Simulation summary

crystal & symmetry & system & measured & method & result \\
\hline
rhombohedral CaFeO2 & R-3m, No. 166 & - & - & r²SCAN & magnetization M 0.00 μ_B/atom \\
orthorhombic RbAgUTeS2 & Cmcm, No. 63 & - & - & r²SCAN+rVV10 & ρ_calc 5.74 g cm⁻³; E_compound − E_competing phases 59 meV/atom; cohesive energy (E_coh) 4.33 eV atom⁻¹ \\
rhombohedral BaBiO3 & R-3, No. 148 & - & - & HSE06 & computed energy band gap 2.44 eV \\
monoclinic YScO2(O2) & Cm, No. 8 & - & - & HSE06 & computed lowest direct bandgap 5.60 eV; computed band gap including spin-orbit coupling 5.47 eV \\
NaGaSe2 & I-42d & - & - & DD-RSH-CAM with spin-orbit coupling & computed excess of the smallest direct bandgap over the fundamental bandgap at the DD-RSH-CAM level 0.00 eV \\
hexagonal Mg4PoSe3 & P-6m2, No. 187 & - & - & r²SCAN & modulus of rigidity 30 GPa; tensile modulus 76 GPa \\
Zn15PdSn8O32 & C2/m & - & - & r²SCAN & electronic contribution to the dielectric constant from r2SCAN 4.26 \\
orthorhombic BaZnH4 & Pnma, No. 62 & (210) slab & - & r²SCAN & E_surf 0.36 J m⁻² \\
rhombohedral Gd4Si3O12 & R3, No. 146 & - & - & HSE06 & computed energy band gap 6.48 eV \\
cubic Zn16S15 & I-43m, No. 217 & - & - & HSE06 & computed energy band gap 3.34 eV \\
orthorhombic Nb2O5 & P2_12_12, No. 18 & - & Nb2O5 (amorphous): band gap 3.4 eV & r²SCAN & computed energy band gap 2.25 eV \\
orthorhombic TiV3Pt8 & Amm2, No. 38 & - & - & r²SCAN & magnetization M 0.00 μ_B/atom \\
monoclinic (NH4)2C4O4 & C2/m, No. 12 & - & - & r²SCAN+rVV10 & K0 30 GPa \\
Al5Rh3O12 & R3 & - & - & r²SCAN & magnetization M 0.00 μ_B/atom \\
rhombohedral CuZn6Be6SnS14 & R3, No. 146 & - & - & r²SCANh & computed energy band gap 1.23 eV \\
hexagonal CaAl2As2 & P6_3/mmc, No. 194 & - & - & HSEsol & computed energy band gap 0.72 eV \\
monoclinic BiCuRuS4 & P2_1, No. 4 & - & - & the study of doping limits (r²SCAN, against HSE06's band edges) & p-type pinning level E_pin − E_VBM 0.08 eV \\
Ba2ZnHfO5 & Imma & - & - & r²SCAN & K0 122 GPa \\
Ba3In2N4 & C2/c & - & - & r²SCAN & magnetization M 0.00 μ_B/atom \\
monoclinic ReIrSi2 & P2_1, No. 4 & (021) slab & - & r²SCAN & E_surf 2.10 J m⁻² \\
tetragonal MoFe3Pt4 & P4/mmm, No. 123 & - & - & r²SCAN & enthalpy of formation -0.29 eV atom⁻¹ \\
Te2SO7 & Pmn21 & start: r²SCAN & - & G₀W₀@r²SCAN & smallest direct quasiparticle gap from G0W0 on top of r2SCAN 5.86 eV; difference between the direct and fundamental band gaps (G0W0 from r2SCAN) 0.08 eV \\
orthorhombic Co3(PO4)2 & Cmce, No. 64 & - & - & HSE06 & enthalpy of formation -2.00 eV atom⁻¹ \\
trigonal BiCu6Mg4SbO12 & P-31m, No. 162 & - & - & r²SCAN+rVV10 & K0 126 GPa \\